One He atom in amorphous TiO2 (at one cell's lowest site, centred 2.49 Å from the nearest atom of the undisturbed glass, closest contact He to O 2.52 Å) was studied in r2SCAN on r2SCAN+rVV10 geometries (remark: not checked against measurements; a learned potential made the glass), where its solution energy (from the free gas, negative if bound) equals 0.15 eV.
Within HSE06 hybrid DFT, a Be_C center in diamond (C) (μ_tot(q = 0) = 2 μB, μ_tot(q = -1) = 1 μB) (remark: the spin is unsure; such energies were too low in their lab check) is found to have a vertical emission energy if radiative (electron capture at charge 0) of 4.01 eV, a vertical photoionization energy (electron release from charge -1) of 4.50 eV, a vertical emission energy if radiative (hole capture at charge -1) of 0.79 eV and a vertical photoionization energy (hole release from charge 0) of 1.28 eV.
WCl5 adsorbed on a full inhibitor layer of (dimethylamino)trimethylsilane (bound by SiMe3(NMe2) → SiC5H14N* + ½ H2; 2.0 per nm²), less one molecule per cell, on clean (110) facet of W (simulation cell cross-section 1.48 nm²) was studied in r2SCAN+rVV10, where its shortest distance from the molecule's Cl to the surface's W equals 2.46 Å, its shortest distance from the molecule's W to the surface's W equals 2.65 Å, its height of the precursor's W above the undisturbed layer's top heavy atom equals -2.7 Å and its net Bader charge of the adsorbed molecule equals -2.00 e.
the gas-phase reaction AlH2(NEtMe) → AlH2(NHMe) + C2H4 was studied in r2SCAN-D4//PBE0-D3(BJ) (remark: not checked against measurements), where its activation enthalpy at 298 K (one step) equals 300.2 kJ/mol.
Within r2SCAN+rVV10, the reaction HCl(g) → HCl(surface, split or whole) on initially bare GaN(10-10) surface at HCl coverage of 4.1 nm⁻² (0.99 nm^2 surface supercell) (remark: not checked against measurements) is found to have a mean reaction energy (from zero up to this coverage) of -3.25 eV and a mean reaction energy (from 3.0 per nm² up to this coverage) of -3.33 eV.
An ordered monolayer of the thiol C8H18S (R-SH → RS* + H*, R = octyl, H* on a surface anion) on bare wurtzite ZnO(10-10) (2-molecule cell, 3.98 molecules/nm²) was studied in BEEF-vdW on rev-vdW-DF2 geometries (remark: not checked against measurements), where its reaction energy per molecule (from the uncoated surface and the gas, negative if favourable) equals -2.08 eV.
H interstitial in amorphous In-Ga-O (In:Ga = 1:2) (simulation cell of 180 atoms, sample ID 8) was studied in r2SCAN + transition-state theory (remark: a learned potential made the glass; the activation energy is too high, to judge by measurements), where its log10 of the defect's diffusivity in cm²/s (charge +1, at 100 °C) equals -22.5, its log10 of the defect's diffusivity in cm²/s (charge +1, at 200 °C) equals -18.0, its log10 of the defect's diffusivity in cm²/s (charge +1, at 300 °C) equals -15.0 and its log10 of the defect's diffusivity in cm²/s (charge +1, at 400 °C) equals -12.9.
Within transition-state theory on optB88-vdW//r2SCAN+rVV10, MoCl5 adsorbed on a full inhibitor layer of pyrrole (bound by pyrrole → C4H4N* + ½ H2; 3.9 per nm²) on clean TiN(100) (simulation cell cross-section 1.78 nm²) (remark: not checked against measurements; with estimated vibrations) is found to have a Arrhenius activation energy of molecular desorption (400 °C) of 1.89 eV, a log10 of the rate constant of molecular desorption in s⁻¹ (250 °C) of 1.1, a log10 of the rate constant of molecular desorption in s⁻¹ (400 °C) of 5.1 and a log10 of the rate constant of molecular desorption in s⁻¹ (550 °C) of 7.7.